| compound | space group | case | theory | remark | result |
|---|---|---|---|---|---|
| ordered PbS0.25Se0.5Te0.25 | R3m | (11-20) in-plane biaxial strain of +3% | vdW-DF-C09 | - | strain-induced change in total energy 15.18 meV atom⁻¹; average in-plane stress (σxx + σyy)/2 (tensile > 0) 2.439 GPa |
| anti-ReO3 copper(I) nitride | - | (110) in-plane biaxial strain of +1.6% | MS-B86bl | - | strain-induced change in total energy 1.324 meV atom⁻¹; average in-plane stress (σxx + σyy)/2 (tensile > 0) 1.683 GPa |
| ordered In0.5Ga0.5P0.5As0.5 | Pmm2 | under uniaxial strain of -1.2% in the [001] direction | vdW-DF-C09 | - | strain-induced change in total energy 0.684 meV atom⁻¹; tension-positive uniaxial stress -0.731 GPa |
| Mg2La2Pd | I4/mmm | +3% biaxial strain in the (001) plane | HSEsol | - | strain-induced change in total energy 7.609 meV atom⁻¹; average in-plane stress (σxx + σyy)/2 (tensile > 0) 1.680 GPa |
| NaGaAs | C2/m | (001) in-plane biaxial strain of -1% | BEEF-vdW | - | strain-induced change in total energy 1.209 meV atom⁻¹; average in-plane stress (σxx + σyy)/2 (tensile > 0) -0.698 GPa |
| ordered Sc0.5In0.25Al0.25N | C2/m | under uniaxial strain of -0.8% in the [100] direction | PET-MAD-S 1.6 (machine-learned potential) | - | strain-induced change in total energy 0.875 meV atom⁻¹; tension-positive uniaxial stress -3.189 GPa |
| ordered Rb0.5K2.5P | P3m1 | (0001) in-plane biaxial strain of +1.5% | DFT (r2SCAN) | - | strain-induced change in total energy 1.898 meV atom⁻¹; average in-plane stress (σxx + σyy)/2 (tensile > 0) 0.548 GPa |
| ordered In0.75Ga0.25Te0.5Se0.5 | R3m | +0.75% shear, axes [1-100] and [11-20] | PET-MAD-S 1.6+D3(BJ) (machine-learned potential) | - | strain-induced change in total energy 0.075 meV atom⁻¹; shear component of the stress tensor 0.135 GPa |
| Sc2GeSe | R-3m | +2.25% shear strain between [0001] and [1-100] | SevenNet-l3i5 (machine-learned potential) | - | strain-induced change in total energy 1.197 meV atom⁻¹; shear component of the stress tensor 0.812 GPa |
| MgCdO2 | R-3m | +1.6% biaxial strain in the (0001) plane | PBEsol+D3(BJ) | - | strain-induced change in total energy 4.492 meV atom⁻¹; average in-plane stress (σxx + σyy)/2 (tensile > 0) 4.275 GPa |
| ordered HgS0.5Te0.5 | P-4m2 | (001) in-plane biaxial strain of +3% | Stillinger-Weber (force field) | - | strain-induced change in total energy 8.362 meV atom⁻¹; average in-plane stress (σxx + σyy)/2 (tensile > 0) 1.563 GPa |
| Si7C | Pmm2 | -2.4% axial strain along [100] at fixed cross-section | MEAM (force field) | - | strain-induced change in total energy 6.322 meV atom⁻¹; tension-positive uniaxial stress -4.830 GPa |
| Sb3Se2 | R-3m | (0001) in-plane biaxial strain of -2.4% | DFT (r2SCAN) | doubtful | strain-induced change in total energy 7.417 meV atom⁻¹ |
| SiAsS | P-1 | +2.4% uniaxial strain along [100] | rev-vdW-DF2 | - | strain-induced change in total energy 0.956 meV atom⁻¹; tension-positive uniaxial stress 0.534 GPa |
| RbCrS2 | R3m | +2% biaxial strain in the (10-10) plane | SevenNet-l3i5 (machine-learned potential) | - | strain-induced change in total energy 5.619 meV atom⁻¹; average in-plane stress (σxx + σyy)/2 (tensile > 0) 2.018 GPa |
| cubic Laves phase TiCo2 | - | (110) in-plane biaxial strain of +3% | PET-MAD-S 1.6 (machine-learned potential) | - | strain-induced change in total energy 22.03 meV atom⁻¹; average in-plane stress (σxx + σyy)/2 (tensile > 0) 9.380 GPa |